Mg3V2O8 (R-3m); DFT-HSE06; cell parameter a: 5.571 Å; cell length c: 16.15 Å; theoretical density: 3.476 g/cm³; average nearest-neighbour interatomic distance: 1.765 Å; vs expt.: Mg3V2O8 (orthorhombic, Cmce): density 3.473 g/cm³ (calculated from X-ray cell)
Mn2Ga3 (P-3m1), -2.4% biaxial strain in the (0001) plane; DFT-PBEsol; magnetization M: 0.62 Bohr magnetons per atom
CuGe2P3 (Imm2); DFT-r2SCAN; calculated electronic band gap: 0.00 eV; vs expt.: CuGe2P3 (phase not stated): band gap 0.9 eV (298 K)
Ta2Co9Ni (P4/mmm); DFT-r2SCAN (remark: without LO-TO splitting); highest optical phonon frequency at Γ: 276 1/cm